Calculated properties

Experimentally, BN (cubic, F-43m) has an electron affinity of -0.3 eV. When the (110) surface of BN in F-43m (9.0 Å film) is calculated with PBE0@PBE, the electron affinity χ is 3.49 eV. When a sheet of SbI3 is calculated with PBEsol, the electron affinity χ is 3.92 eV. Measurements on In2O3 (Ia-3) find an electron affinity of 4.5 eV. We ran PBEsol on the (0001) face of corundum-type indium oxide in R-3c, No. 167 (4.8 Å film) and found that its electron affinity χ is 4.41 eV. When neutral S_Se in a sheet of ordered GaSe0.5S0.5 (48-atom cell) is calculated with AM05, the electron affinity χ is 3.53 eV. When the (010) face of Cd4S2SeTe in Cm, No. 8 (4.3 Å film) is calculated with r2SCAN, the electron affinity χ is 3.48 eV. When the (0001) face of beta-tin nitride (5.2 Å film) is calculated with HSEsol, the electron affinity χ is 5.49 eV. When a sheet of PbSnO2 in P4/nmm (4 layers) is calculated with PBE0@PBE, the electron affinity χ is 2.22 eV. We ran WC on the (11-20) surface of GaAlNP in P3m1 (6.9 Å film) and found that its electron affinity χ is 3.69 eV. When the (001) face of PtPdSe4 in P21/c, No. 14 (5.9 Å film) is calculated with PBEsol, the electron affinity χ is 4.24 eV. Experimentally, PbS (Fm-3m) has an electron affinity of 4.6 eV (300 K). We ran r2SCAN on the (10-10) face of PbS (lead sulfide) in P63mc, No. 186 (14.2 Å film) and found that its electron affinity χ is 4.11 eV. We ran PBE on the (110) face of Ba2PtH6 in Cmce, No. 64 (8.2 Å film) and found that its electron affinity χ is 1.67 eV. When the (001) surface of Na4ZnCdS4 in I222 (16.3 Å film) is calculated with PBEsol, the electron affinity χ is 2.72 eV. We ran PBEsol on a sheet of SnPt3S2Se6 (remark: doubtful) and found that its electron affinity χ is 4.74 eV. We ran r2SCAN on a sheet of Hf2ZrS4Te2 and found that its electron affinity χ is 5.02 eV. We ran r2SCAN on a free-standing 2D crystal of InTe (indium monotelluride) and found that its electron affinity χ is 3.82 eV. When the (010) face of Cd3ZnS2Se2 in Cm, No. 8 (10.3 Å film) is calculated with PBEsol, the electron affinity χ is 4.24 eV. When the (100) face of ordered Mg0.5Zn0.5O in Pmmn, No. 59 (7.6 Å film) is calculated with revTPSS, the electron affinity χ is 4.23 eV. When the (100) face of ordered Ge0.8Si0.2 in C2/m, No. 12 (11.5 Å film, hydrogen-capped) is calculated with PBEsol, the electron affinity χ is 3.65 eV. We ran PBEsol on a thin (0001)-oriented layer of SiO2 (silica) (about 7 Å thick, with Se for the outermost O) and found that its electron affinity χ is 4.12 eV. In the lab, ZnTe (F-43m) shows an electron affinity of 3.5 eV (300 K). We ran HSE06@PBE on the (10-10) surface of ZnTe in P63mc (7.4 Å film) and found that its electron affinity χ is 3.35 eV. When a thin (11-20)-oriented layer of ZnSiCS (about 8 Å thick (on the ordered crystal's own axes)) is calculated with PBE, the electron affinity χ is 4.01 eV. When the (100) surface of Cd2Hg3Se2Te3 in Imm2 (4.5 Å film) is calculated with PBE, the electron affinity χ is 3.48 eV. When the (10-10) face of LaYO3 (lanthanum yttrium oxide) in R32, No. 155 (6.9 Å film) is calculated with WC, the electron affinity χ is 1.10 eV. We ran HSE06@PBE on the (0001) face of ordered Si0.5Sn0.5 in R-3m, No. 166 (20.6 Å film, hydrogen-capped) and found that its electron affinity χ is 3.64 eV. We ran LDA on a free-standing 2D crystal of Sb2SeTe2 in Pm, No. 6 (2 layers) (remark: doubtful) and found that its electron affinity χ is 4.90 eV. We ran HSE06@PBE on the (100) face of HInO2 in Pmn21, No. 31 (16.7 Å film) and found that its electron affinity χ is 4.67 eV. Measurements on TlI (Cmcm) find an electron affinity of 3 eV. We ran LDA on a sheet of TlI in Cmcm (1 layer) and found that its electron affinity χ is 2.91 eV. We ran LDA on the (110) surface of zinc-blende AlP in F-43m (9.7 Å film) and found that its electron affinity χ is 5.06 eV. When the (001) face of wolframite-type scandium tantalate in P2/c, No. 13 (10.3 Å film) is calculated with LDA, the electron affinity χ is 3.88 eV. In experiments on SnO2 (P42/mnm), the electron affinity is 5 eV. We ran LDA on the (100) surface of rutile SnO2 in P42/mnm (4.8 Å film) and found that its electron affinity χ is 6.58 eV. We ran PBEsol on the (100) face of AlGa2N3 in Imm2, No. 44 (9.5 Å film) and found that its electron affinity χ is 3.87 eV. When the (10-11) face of CaZn2As2 in P-3m1, No. 164 (9.7 Å film) is calculated with revPBE+D3(BJ), the electron affinity χ is 3.44 eV.